Calculated properties

1. HfTa3C4 (Pm-3m): r²SCAN calculated density 14.02 g/cm3, decomposition energy ΔEd (compound minus competing phases) 11 meV/atom, cohesive energy per atom 8.39 eV per atom, DOS at the Fermi level 0.27 per eV per atom
2. CaB2C6 (P6/mmm, #191): r²SCAN calculated density 2.15 g/cm3, cohesive energy per atom 6.90 eV per atom, DOS at the Fermi level 0.038 per eV per atom
3. AgMnAs2O7 (C2, #5): r2SCAN+U calculated density 5.09 g/cm3, decomposition energy ΔEd (compound minus competing phases) 24 meV/atom
4. alpha-tin(II) sulfide (Pnma, #62): rev-vdW-DF2 calculated density 5.09 g/cm3, decomposition energy ΔEd (compound minus competing phases) -123 meV/atom; vs measured: density = 5.22 g/cm³ (herzenbergite)
5. MgB2C2 (Pnnm, #58): r²SCAN calculated density 2.53 g/cm3, decomposition energy ΔEd (compound minus competing phases) -113 meV/atom, cohesive energy per atom 6.09 eV per atom
6. Nb2V3Si (P63/mmc, #194): r²SCAN calculated density 6.93 g/cm3, decomposition energy ΔEd (compound minus competing phases) 30 meV/atom, cohesive energy per atom 5.62 eV per atom, DOS at the Fermi level 0.82 per eV per atom
7. HgCdSeS (R3m, #160): r²SCAN calculated density 6.42 g/cm3, decomposition energy ΔEd (compound minus competing phases) 28 meV/atom, cohesive energy per atom 2.26 eV per atom
8. V8O (P42/mnm, #136): HSE calculated density 6.21 g/cm3, decomposition energy ΔEd (compound minus competing phases) -2 meV/atom
9. Hg3Bi4Sb2 (P-3m1, #164): r2SCAN+rVV10 calculated density 9.98 g/cm3, decomposition energy ΔEd (compound minus competing phases) 36 meV/atom, cohesive energy per atom 1.95 eV per atom, DOS at the Fermi level 0.23 per eV per atom
10. Zr2S (Pnnm, #58): r²SCAN calculated density 6.36 g/cm3, decomposition energy ΔEd (compound minus competing phases) -4 meV/atom, cohesive energy per atom 6.03 eV per atom, DOS at the Fermi level 0.55 per eV per atom
11. tetragonal double perovskite barium yttrium tantalate: r²SCAN calculated density 7.05 g/cm3, decomposition energy ΔEd (compound minus competing phases) -85 meV/atom, cohesive energy per atom 6.80 eV per atom
12. cobalt dioxide (CoO2) (I4/m, #87): r²SCAN calculated density 4.86 g/cm3, decomposition energy ΔEd (compound minus competing phases) 30 meV/atom, cohesive energy per atom 4.52 eV per atom
13. AgSb4Se7 (P-3m1, #164): r2SCAN+rVV10 calculated density 6.15 g/cm3, decomposition energy ΔEd (compound minus competing phases) 8 meV/atom, cohesive energy per atom 3.02 eV per atom, DOS at the Fermi level 0.30 per eV per atom
14. K2NaMnF6 (I4/mmm, #139): r2SCAN+U calculated density 3.15 g/cm3, decomposition energy ΔEd (compound minus competing phases) -30 meV/atom
15. SrLaTe2 (P-3m1, #164): r²SCAN calculated density 5.59 g/cm3, decomposition energy ΔEd (compound minus competing phases) 12 meV/atom, cohesive energy per atom 4.49 eV per atom, DOS at the Fermi level 0.40 per eV per atom
16. MnFe3 (P4/mmm, #123): r²SCAN calculated density 7.61 g/cm3, decomposition energy ΔEd (compound minus competing phases) 79 meV/atom, cohesive energy per atom 4.23 eV per atom, DOS at the Fermi level 0.74 per eV per atom
17. Ca2NCl (R-3m): r²SCAN calculated density 2.84 g/cm3, decomposition energy ΔEd (compound minus competing phases) -135 meV/atom, cohesive energy per atom 4.39 eV per atom
18. A15 Mo3Pt: r²SCAN calculated density 12.95 g/cm3, decomposition energy ΔEd (compound minus competing phases) 70 meV/atom, cohesive energy per atom 5.75 eV per atom, DOS at the Fermi level 0.94 per eV per atom
19. holmium(III) bromide (HoBr3) (C2/m, #12): r2SCAN+rVV10 calculated density 4.97 g/cm3; vs measured: HoBr3 (R-3): density = 4.85 g/cm³
20. ordered Hf2.5Zr0.5C2 (C2/m, #12): r²SCAN calculated density 11.41 g/cm3, decomposition energy ΔEd (compound minus competing phases) 78 meV/atom, cohesive energy per atom 7.68 eV per atom, DOS at the Fermi level 0.59 per eV per atom
21. Mg2TiO4 (P4322): r²SCAN calculated density 3.55 g/cm3, decomposition energy ΔEd (compound minus competing phases) 5 meV/atom, cohesive energy per atom 5.94 eV per atom; vs measured: density = 3.52 g/cm³ (tetragonal)
22. HgBeTe2 (I-42d, #122): r²SCAN calculated density 6.85 g/cm3, decomposition energy ΔEd (compound minus competing phases) 19 meV/atom, cohesive energy per atom 2.51 eV per atom
23. AlNb3O9 (C2/c, #15): r²SCAN calculated density 3.73 g/cm3, decomposition energy ΔEd (compound minus competing phases) 155 meV/atom, cohesive energy per atom 6.55 eV per atom
24. strontium metaniobate (SrNb2O6) (C2/c, #15): r²SCAN calculated density 5.28 g/cm3, decomposition energy ΔEd (compound minus competing phases) 73 meV/atom, cohesive energy per atom 6.58 eV per atom; vs measured: SrNb2O6 (monoclinic, P21/c): density = 5.11 g/cm³ (298 K)